Calculated properties

compound  case  method  remark  result
underdense amorphous InGaZnO4 of density 4.75 g/cm³  O atom (bonded to 2 In and 2 Zn; 3.22 Å from the defect) at an O vacancy holding one H (charge +1; as H on metal; the missing O was bonded to 2 In and 1 Zn; nearest metals In at 1.7 Å, In at 2.4 Å, Ga at 3.1 Å, Zn at 3.3 Å and In at 3.6 Å)  DFT (r2SCAN)  not checked against measurements; a learned potential made the glass; without the cell's charged background, about 0.2 eV higher per unit of positive charge; with the core hole its sign may differ  initial-state ΔBE(O 1s) vs. the O mean in the defect-free film 0.48 eV; initial-state O 1s core-level binding energy shift relative to the same atom in the defect-free structure -0.02 eV
non-crystalline In–Ga–Zn oxide with [In]:[Ga]:[Zn] = 2:1:1  O atom (neighbours Ga at 1.87 Å (which has 4 O), Ga at 1.92 Å (4 O), In at 2.15 Å (6 O)), undefected host, quenched structure no. 7  DFT (r2SCAN)  not checked against measurements; a learned potential made the glass  initial-state ΔBE(O 1s) vs. the O mean in the defect-free film 0.22 eV
non-crystalline In–Ga–Zn oxide with [In]:[Ga]:[Zn] = 2:3:1  O atom (bonded to 2 Ga and 1 Zn; to 3 Ga without the defect; 3.20 Å from the defect) at an O vacancy holding one H (charge -1; as H on metal; the missing O was bonded to 1 In, 2 Ga and 1 Zn; nearest metals Zn at 1.5 Å, Ga at 1.8 Å, Ga at 2.1 Å, Zn at 2.6 Å and In at 3.6 Å)  DFT (r2SCAN)  not checked against measurements; a learned potential made the glass; metals trap two of the electrons, and in HSE06 such forms are almost never as stable as charge +1; without the cell's charged background, about 0.2 eV higher per unit of positive charge; with the core hole its sign may differ  initial-state ΔBE(O 1s) vs. the O mean in the defect-free film -0.62 eV; initial-state O 1s core-level binding energy shift relative to the same atom in the defect-free structure -0.58 eV
a-InGaO (In:Ga = 3:1)  O atom (bonded to 4 In; 3.61 Å from the defect) at interstitial H (charge -1; as H on metal; nearest metals In at 1.8 Å, In at 2.0 Å, Ga at 3.3 Å, Ga at 3.4 Å and Ga at 3.5 Å)  DFT (r2SCAN)  not checked against measurements; a learned potential made the glass; usually not the lowest form at this charge; includes a lasting rearrangement of the glass; without the cell's charged background, about 0.2 eV higher per unit of positive charge; with the core hole its sign may differ  initial-state ΔBE(O 1s) vs. the O mean in the defect-free film -0.32 eV; initial-state O 1s core-level binding energy shift relative to the same atom in the defect-free structure -0.13 eV
amorphous In-Zn oxide (In:Zn = 1:3)  O atom (bonded to 3 In and 1 Zn; 2.76 Å from the defect) at an O vacancy (charge 0; the missing O was bonded to 2 In and 2 Zn; nearest metals In at 1.7 Å, Zn at 2.3 Å, In at 2.5 Å, Zn at 2.6 Å and Zn at 3.1 Å)  DFT (r2SCAN)  not checked against measurements; a learned potential made the glass; it may ionize in a larger cell; includes a lasting rearrangement of the glass; with the core hole its sign may differ  initial-state ΔBE(O 1s) vs. the O mean in the defect-free film 0.14 eV; initial-state O 1s core-level binding energy shift relative to the same atom in the defect-free structure 0.12 eV
non-crystalline In–Ga–Zn oxide with [In]:[Ga]:[Zn] = 3:1:1  O atom (bonded to 2 In and 1 Zn; 3.33 Å from the defect) at an O vacancy holding two H (charge +2; as one H on metal and a hydroxyl; the missing O was bonded to 3 In; nearest metals In at 1.8 Å, In at 2.5 Å, In at 2.7 Å, Zn at 3.3 Å and In at 3.5 Å)  DFT (r2SCAN)  not checked against measurements; a learned potential made the glass; without the cell's charged background, about 0.2 eV higher per unit of positive charge; with the core hole its sign may differ  initial-state ΔBE(O 1s) vs. the O mean in the defect-free film -0.63 eV; initial-state O 1s core-level binding energy shift relative to the same atom in the defect-free structure -0.33 eV
a-InZnO (In:Zn = 1:2)  O atom (bonded to 1 In and 2 Zn; to 2 In and 2 Zn without the defect; 2.53 Å from the defect) at interstitial H (charge -1; as H on metal; nearest metals Zn at 1.7 Å, Zn at 1.8 Å, In at 2.1 Å, Zn at 3.1 Å and Zn at 3.7 Å)  DFT (r2SCAN)  not checked against measurements; a learned potential made the glass; usually not the lowest form at this charge; without the cell's charged background, about 0.2 eV higher per unit of positive charge; with the core hole its sign may differ  initial-state ΔBE(O 1s) vs. the O mean in the defect-free film -0.40 eV; initial-state O 1s core-level binding energy shift relative to the same atom in the defect-free structure -0.77 eV
non-crystalline In–Ga–Zn oxide with [In]:[Ga]:[Zn] = 2:1:2  O atom (bonded to 1 In, 1 Ga and 2 Zn; 2.76 Å from the defect) at interstitial H (charge -1; as H on metal; nearest metals Zn at 1.6 Å, Zn at 1.7 Å, Ga at 2.8 Å, Zn at 3.3 Å and Ga at 3.3 Å)  DFT (r2SCAN)  not checked against measurements; a learned potential made the glass; usually not the lowest form at this charge; without the cell's charged background, about 0.2 eV higher per unit of positive charge; with the core hole its sign may differ  initial-state ΔBE(O 1s) vs. the O mean in the defect-free film 0.22 eV; initial-state O 1s core-level binding energy shift relative to the same atom in the defect-free structure 0.07 eV
amorphous In-Ga-Zn oxide (In:Ga:Zn = 4:2:3)  O atom (bonded to 2 In and 1 Ga; 3.89 Å from the defect) at an O vacancy (charge +2; the missing O was bonded to 1 In, 1 Ga and 2 Zn; nearest metals Zn at 2.1 Å, In at 2.5 Å, Ga at 2.6 Å, Zn at 2.7 Å and Zn at 3.5 Å)  DFT (r2SCAN)  not checked against measurements; a learned potential made the glass; includes a lasting rearrangement of the glass; without the cell's charged background, about 0.2 eV higher per unit of positive charge; with the core hole its sign may differ  initial-state ΔBE(O 1s) vs. the O mean in the defect-free film -0.47 eV; initial-state O 1s core-level binding energy shift relative to the same atom in the defect-free structure -0.28 eV
non-crystalline In–Ga–Zn oxide with [In]:[Ga]:[Zn] = 1:1:2  O atom (bonded to 3 In and 1 Ga; to 2 In and 1 Ga without the defect; 2.59 Å from the defect) at interstitial H (charge -1; as a hydroxyl; nearest metals Ga at 2.3 Å, Zn at 2.4 Å, Zn at 2.5 Å, Ga at 2.6 Å and In at 2.8 Å)  DFT (r2SCAN)  not checked against measurements; a learned potential made the glass; metals trap two of the electrons, and in HSE06 such forms are almost never as stable as charge +1; includes a lasting rearrangement of the glass; without the cell's charged background, about 0.2 eV higher per unit of positive charge; with the core hole its sign may differ  initial-state ΔBE(O 1s) vs. the O mean in the defect-free film 0.62 eV; initial-state O 1s core-level binding energy shift relative to the same atom in the defect-free structure 0.33 eV
non-crystalline In–Ga–Zn oxide with [In]:[Ga]:[Zn] = 3:1:2  O atom (of a hydroxyl; neighbours In at 2.12 Å (which has 5 O), In at 2.14 Å (5 O); H at 0.981 Å; 0.98 Å from the defect) at interstitial H (charge +1; as a hydroxyl; nearest metals In at 2.6 Å, In at 2.7 Å, In at 2.7 Å, Zn at 2.9 Å and Ga at 3.0 Å)  DFT (r2SCAN)  not checked against measurements; a learned potential made the glass; the structure isn't a minimum in HSE06; without the cell's charged background, about 0.2 eV higher per unit of positive charge; with the core hole its sign may differ  initial-state ΔBE(O 1s) vs. the O mean in the defect-free film 0.70 eV; initial-state O 1s core-level binding energy shift relative to the same atom in the defect-free structure 0.69 eV
a-GaZnO (Ga:Zn = 1:1)  O atom (bonded to 2 Ga and 1 Zn; 3.25 Å from the defect) at interstitial H (charge -1; as a hydroxyl; nearest metals Zn at 2.5 Å, Ga at 2.6 Å, Zn at 2.6 Å, Zn at 2.6 Å and Zn at 2.6 Å)  DFT (r2SCAN)  not checked against measurements; a learned potential made the glass; it may ionize in a larger cell; metals trap two of the electrons, and in HSE06 such forms are almost never as stable as charge +1; includes a lasting rearrangement of the glass; without the cell's charged background, about 0.2 eV higher per unit of positive charge; with the core hole its sign may differ  initial-state ΔBE(O 1s) vs. the O mean in the defect-free film 0.04 eV; initial-state O 1s core-level binding energy shift relative to the same atom in the defect-free structure -0.30 eV